Computed values

ScIrSi3 (I4mm), +1.5% uniaxial strain along [110] by DFT-PBEsol => strain averaged over the two transverse directions -0.517 %